Calculated properties

Calculations on HgF2 (mercury(II) fluoride) [P42/mnm] with r2SCAN+rVV10 yield a density-of-states mass of the electrons of 0.59 mₑ, a density-of-states mass of the holes of 8.91 mₑ, an electrons' least distance to the next band, among the states near their edge of 4.38 eV, an electron mass in the lightest direction of 0.47 mₑ, an electron mass in the heaviest direction of 0.89 mₑ and a distance from the electrons' edge to the other spin's of 0.00 eV.

With r2SCAN+rVV10, we obtain for K3Na(TeO3)2 [P-3] a density-of-states mass of the electrons of 1.64 mₑ, a density-of-states mass of the holes of 8.14 mₑ, an electrons' least distance to the next band, among the states near their edge of 1.05 eV, an electron mass in the lightest direction of 0.97 mₑ, an electron mass in the heaviest direction of 1.33 mₑ and a distance from the electrons' edge to the other spin's of 0.00 eV.

With r2SCAN+rVV10, we obtain for Zn3(BO3)2 [Pnnm] a density-of-states mass of the electrons of 0.39 mₑ, a density-of-states mass of the holes of 1.92 mₑ, an electrons' least distance to the next band, among the states near their edge of 1.47 eV, an electron mass in the lightest direction of 0.35 mₑ, an electron mass in the heaviest direction of 0.44 mₑ and a distance from the electrons' edge to the other spin's of 0.00 eV.

Calculations on Ga2AlGe3As3O18 [P321] with r2SCAN+rVV10 yield a density-of-states mass of the electrons of 0.23 mₑ, a density-of-states mass of the holes of 3.41 mₑ, an electrons' least distance to the next band, among the states near their edge of 2.75 eV, an electron mass in the lightest direction of 0.22 mₑ, an electron mass in the heaviest direction of 0.24 mₑ and a distance from the electrons' edge to the other spin's of 0.00 eV.

Calculations on BaLaAlO4 [Pnma] with a calculation of effective masses (r2SCAN on HSE06's structure, without spin-orbit coupling) yield a density-of-states mass of the electrons of 0.58 mₑ, a density-of-states mass of the holes of 3.86 mₑ, a mean hole mass of 1.84 mₑ, an electrons' least distance to the next band, among the states near their edge of 0.37 eV, an electron mass in the lightest direction of 0.48 mₑ and an electron mass in the heaviest direction of 0.84 mₑ.

Calculations on Ge11Si5O32 [Cmmm] with r²SCAN yield a density-of-states mass of the electrons of 0.52 mₑ, a density-of-states mass of the holes of 1.89 mₑ, an electrons' least distance to the next band, among the states near their edge of 0.80 eV, an electron mass in the lightest direction of 0.36 mₑ, an electron mass in the heaviest direction of 2.66 mₑ and an electrons' distance to the next band at their edge of 0.94 eV.

With r²SCAN, we obtain for Na2BeSiSe4 [I-4] a density-of-states mass of the electrons of 0.48 mₑ, a density-of-states mass of the holes of 0.69 mₑ, an electrons' least distance to the next band, among the states near their edge of 0.28 eV, an electron mass in the lightest direction of 0.49 mₑ, an electron mass in the heaviest direction of 0.57 mₑ and a distance from the electrons' edge to the other spin's of 0.00 eV.

Calculations on MgBeTe2 [Pna21] with r2SCAN+rVV10, without spin-orbit coupling, at 300 K yield a density-of-states mass of the electrons of 0.77 mₑ and a density-of-states mass of the holes of 0.90 mₑ.